Calculated properties

| Crystal | System | Theory | Effective coordination number of Si | Mean bond distance of Si to its bonded neighbours [Å] | Effective coordination number of Hf | Mean bond distance of Hf to its bonded neighbours [Å] | Effective coordination number of O | Mean bond distance of O to its bonded neighbours [Å] |
|---|---|---|---|---|---|---|---|---|
| P42/nmc HfO₂ with 12.5 cation% Si layered plane by plane into adjacent cation planes normal to the polar phase's b-axis | stress-free, Hf28Si4O64 cell | r2SCAN+rVV10 | 4.0 | 1.666 | 6.8 | 2.142 | 2.8 | 2.016 |